First-principles data

Compound & System & Method & Remark & Result \\
\hline
amorphous In-Ga-Zn oxide (In:Ga:Zn = 5:1:6) & O atom (bonded to 1 In, 1 Ga and 2 Zn; 2.96 Å from the defect) at interstitial H (charge +1; as a hydroxyl; nearest metals In at 2.4 Å, Zn at 2.5 Å, In at 2.6 Å, In at 2.7 Å and In at 3.0 Å) & r²SCAN & such values missed their lab check; a learned potential made the glass & quadrupole coupling C_Q of ¹⁷O -1.98 MHz; field-gradient asymmetry η 0.30 \\
amorphous In-Ga-Zn oxide (In:Ga:Zn = 1:1:2) & O atom (bonded to 1 In, 1 Ga and 2 Zn; 3.44 Å from the defect) at interstitial H (charge +1; as a hydroxyl; nearest metals Zn at 2.5 Å, Zn at 2.5 Å, In at 2.7 Å, In at 2.7 Å and In at 2.7 Å) & HSE06 on r2SCAN geometries & such values missed their lab check; a learned potential made the glass; includes a lasting rearrangement of the glass & quadrupole coupling C_Q of ¹⁷O 3.85 MHz \\
amorphous oxide of In and Ga in the atomic ratio 1:5 & O atom (bonded to 3 Ga; 3.01 Å from the defect) at an O vacancy holding one H (charge -1; as H on metal; the missing O was bonded to 4 Ga; nearest metals Ga at 1.4 Å, Ga at 1.8 Å, Ga at 2.3 Å, Ga at 2.5 Å and Ga at 3.3 Å) & r²SCAN & such values missed their lab check; a learned potential made the glass; it may ionize in a larger cell; metals trap two of the electrons, and in HSE06 such forms are almost never as stable as charge +1 & quadrupole coupling C_Q of ¹⁷O 4.95 MHz; field-gradient asymmetry η 0.50 \\
amorphous 1:3:6 indium-gallium-zinc oxide & O atom (bonded to 1 Ga and 2 Zn; 3.72 Å from the defect) at interstitial H (charge +1; as a hydroxyl; nearest metals Ga at 2.4 Å, Ga at 2.5 Å, Zn at 2.6 Å, Zn at 2.7 Å and Ga at 2.9 Å) & r²SCAN & such values missed their lab check; a learned potential made the glass; the sign means little, as η is near 1 & quadrupole coupling C_Q of ¹⁷O -5.08 MHz; field-gradient asymmetry η 0.91 \\
amorphous oxide of Ga and Zn in the atomic ratio 1:1 & O atom (bonded to 2 Ga and 1 Zn at 1.82 to 1.94 Å) (the higher in coupling of 2 such), pristine structure from quench run 7 & LAK on r2SCAN geometries & such values missed their lab check; a learned potential made the glass & quadrupole coupling C_Q of ¹⁷O 5.41 MHz \\
amorphous In-Ga-Zn oxide (In:Ga:Zn = 2:1:1) & O atom (bonded to 1 In and 2 Zn; 3.44 Å from the defect) at an O vacancy with one H 3.1 Å away (charge -1; as H on metal; the missing O was bonded to 1 Ga and 2 Zn; the metals nearest to the vacant site are Zn at 1.6 Å, Ga at 1.6 Å, Zn at 2.2 Å, Zn at 2.6 Å and In at 3.3 Å) & HSE06 on r2SCAN geometries & such values missed their lab check; a learned potential made the glass; the structure isn't a minimum in HSE06; it may ionize in a larger cell; metals trap two of the electrons, and in HSE06 such forms are almost never as stable as charge +1 & quadrupole coupling C_Q of ¹⁷O 4.85 MHz \\
amorphous Ga2O3 & O atom (bonded to 3 Ga at 1.84 to 2.00 Å) (the highest in coupling of 3 such), defect-free, quenched sample 6 & r2SCAN with semicore states & such values missed their lab check; a learned potential made the glass & quadrupole coupling C_Q of ¹⁷O 6.20 MHz \\
amorphous oxide of In and Zn in the atomic ratio 1:5 & O atom (bonded to 1 In and 3 Zn; 3.35 Å from the defect) at an O vacancy holding one H (charge -1; as H on metal; the missing O was bonded to 2 In and 1 Zn; nearest metals In at 1.7 Å, Zn at 1.8 Å, In at 2.6 Å, Zn at 2.8 Å and In at 3.0 Å) & LAK on r2SCAN geometries & such values missed their lab check; a learned potential made the glass; it may ionize in a larger cell; metals trap two of the electrons, and in HSE06 such forms are almost never as stable as charge +1 & quadrupole coupling C_Q of ¹⁷O -2.45 MHz \\
amorphous oxide of Ga and Zn in the atomic ratio 5:1 & O atom (bonded to 3 Ga at 1.84 to 2.07 Å), pristine structure from quench run 7 & LAK on r2SCAN geometries & such values missed their lab check; a learned potential made the glass & quadrupole coupling C_Q of ¹⁷O 4.86 MHz \\
amorphous 2:3:1 indium-gallium-zinc oxide & O atom (bonded to 2 In and 1 Zn; 2.86 Å from the defect) at an O vacancy holding one H (charge -1; as H on metal; the missing O was bonded to 3 In; nearest metals In at 1.8 Å, In at 2.3 Å, In at 2.5 Å, Zn at 2.9 Å and Ga at 3.0 Å) & LAK on r2SCAN geometries & such values missed their lab check; a learned potential made the glass; metals trap two of the electrons, and in HSE06 such forms are almost never as stable as charge +1 & quadrupole coupling C_Q of ¹⁷O 5.84 MHz \\
In2O3 with an amorphous structure & O atom (bonded to 3 In; 3.37 Å from the defect) at an O vacancy holding one H (charge +1; as H on metal; the missing O was bonded to 4 In; nearest metals In at 2.0 Å, In at 2.4 Å, In at 2.5 Å, In at 2.6 Å and In at 3.4 Å) & LAK on r2SCAN geometries & such values missed their lab check; a learned potential made the glass & quadrupole coupling C_Q of ¹⁷O 3.74 MHz \\
amorphous In-Zn oxide (In:Zn = 5:1) & O atom (bonded to 4 In at 2.14 to 2.21 Å), defect-free, quenched sample 5 & r2SCAN with semicore states & such values missed their lab check; a learned potential made the glass & quadrupole coupling C_Q of ¹⁷O 2.67 MHz \\